formula	system	method	remark	calculated gap between occupied and unoccupied bands of the doped supercell at the sampled k-points [eV]
Si-doped MgZnO2 (Pmc2₁), 12.5% Si_Zn, 2.6×10²¹ cm⁻³	ordered alloy, periodic array of neutral dopants, at the undoped r2SCAN lattice, site symmetry m, no spin-orbit coupling	HSE06 on r2SCAN geometries	not checked against measurements; the host is distorted throughout the cell	2.182